| Crystal | Symmetry | Case | Functional | Distance from B to its nearest atom (in the bulk, charge -1) [Å] | Löwdin charge of B (in the bulk, charge -1) [e] |
|---|---|---|---|---|---|
| Si (silicon) | Fd3̄m, No. 227 | B substituting for Si at the 90° Shockley partial, Burgers vector 1/6⟨112⟩, line along ⟨110⟩, glide plane (111), core structure: glide set, with the single-period reconstruction, one defect per 15.4 Å of line | DFT-r2SCAN | 2.08 | -0.76 |